C₇H₉LiO₉S (P-1, triclinic) | r2SCAN+rVV10 | effective electron mass at 11° to the a* axis: 4.9 m₀ | electron effective mass at 5° from the b axis: 9.2 m₀
AlCs₃P₂ (P2₁/c, monoclinic) | r2SCAN+rVV10 | conduction-band effective mass along b: 0.35 m₀ | electron effective mass perpendicular to the ab plane: 0.40 m₀ | electron effective mass along a: 0.52 m₀
W₂AgYO₈ (P1, triclinic) | DFT-r2SCAN | m_e* at 22° from [10−1]: 1.4 m₀ | m_e* at 23° from [110]: 1.8 m₀ | m_e* at 24° from [1−11]: 3.4 m₀
Ru₂LiNa₃O₆ (C2/m, monoclinic) | DFT-r2SCAN | conduction-band effective mass along b: 9.4 m₀ | electron effective mass along a direction 12° from the reciprocal axis c*: 11 m₀ | effective mass m_n* for electrons 12° away from the a axis: 32 m₀
TlNaGeF₆ (P312, trigonal) | DFT-r2SCAN | electron effective mass in the ab plane: 0.73 m₀ | electron effective mass along c: 0.55 m₀
KBOF₂ (P2₁/c, monoclinic) | DFT-r2SCAN | effective electron mass at 5° to the a* axis: 0.59 m₀ | conduction-band effective mass along b: 0.61 m₀ | effective electron mass at 5° to the c direction: 0.62 m₀
cinnabar-type HgSe | r2SCAN+rVV10 | electron effective mass in the ab plane: 0.65 m₀ | electron effective mass along c: 0.32 m₀ [expt.: HgSe (F-43m): electron mass = 0.03 m_e (density-of-states); HgSe (zinc blende, F-43m): electron mass = 0.03 m_e]
ZrMg₂O₄ (C2/m, monoclinic) | DFT-r2SCAN | conduction-band effective mass along b: 0.53 m₀ | effective mass m_n* for electrons 36° away from the a axis: 1.2 m₀ | electron effective mass along a direction 36° from the reciprocal axis c*: 2.4 m₀
Sr3La3Zn2RuO12 (Cm) | DFT-r2SCAN | effective mass m_n* for electrons 2° away from the a axis: 5.7 m₀ | electron effective mass along a direction 2° from the reciprocal axis c*: 25 m₀ | conduction-band effective mass along b: 26 m₀
Ti₃O₇H₂ (C2/m, monoclinic) | r2SCAN+rVV10 | conduction-band effective mass along b: 1.1 m₀
La₂O₂ICl (P4mm, tetragonal) | DFT-r2SCAN | electron effective mass in the ab plane: 0.77 m₀ | electron effective mass along c: 3.0 m₀
Li4NiMn3(PO4)4 (Pm) | r2SCAN+U | conduction-band effective mass along b: 3.1 m₀
C₁₅H₁₅ClCuN₃ (Cmc2₁, orthorhombic) | r2SCAN+rVV10 | conduction-band effective mass along b: 5.3 m₀ | electron effective mass along a: 8.5 m₀ | electron effective mass along c: 18 m₀
Ba2Re6S11 (R-3c) | DFT-r2SCAN | electron effective mass in the ab plane: 5.2 m₀ | electron effective mass along c: 3.5 m₀
Cs₃P₂Cl₉ (P-3m1, trigonal) | r2SCAN+rVV10 | electron effective mass in the ab plane: 0.65 m₀ | electron effective mass along c: 0.57 m₀
NaLaSe₂O₆ (P2₁/c, monoclinic) | DFT-r2SCAN | conduction-band effective mass along b: 1.2 m₀ | effective electron mass at 4° to the c direction: 1.6 m₀ | effective electron mass at 4° to the a* axis: 3.6 m₀